- adsorbate-free Mo (110) facet, surface Mo atom (bonded to 10 Mo, and to O of the adsorbate; 0.1 Å above the adsorbate-free surface's top heavy atom) beside intact adsorbed BuOH, coverage 0.89 per nm²: r²SCAN ΔSCF on r²SCAN+rVV10 geometries (remark: its lab check passed, but had no case like this) core-level Mo 3d5/2 binding energy (from the Fermi level, calibrated to one measured line) 227.92 eV, core-level Mo 3d5/2 binding-energy shift (relative to the substrate's own line) 0.02 eV, initial-state part of the Mo 3d5/2 shift (relative to the substrate's own line) 0.16 eV, final-state (screening) part of the Mo 3d5/2 shift (relative to the substrate's own line) -0.14 eV